First-principles data

- Ba5Se4 (I4/m, No. 87): DFT-HSE06 theoretical E_gap 0.00 eV
- SrRe4Si2 (Cmmm, No. 65), no spin: DFT-PBE average volume per atom 17.8 Å3/atom
- RbRa2Nb3O10 (Cmc21): DFT-HSE06 ΔHf -2.79 eV atom⁻¹
- Tl2MnGeSe4 (I-42m, No. 121): r²SCAN+rVV10 crystal density 6.74 g/cm^3, decomposition energy (negative if stable) -11 meV atom⁻¹, cohesive energy (E_coh) 3.45 eV atom⁻¹
- K2Ca3Ge8 (C2/m, No. 12): DFT-r2SCAN crystal density 3.54 g/cm^3, cohesive energy (E_coh) 3.40 eV atom⁻¹
- kieserite-type CoSO4·H2O: r²SCAN+U crystal density 3.24 g/cm^3, decomposition energy (negative if stable) -24 meV atom⁻¹; vs observed: density 3.13 g/cm³
- NiReF6 (R-3, No. 148): r²SCAN+U magnetic moment per atom 0.12 μB per atom
- Lu4Fe3O12 (C2): r²SCAN+U ΔHf -2.70 eV atom⁻¹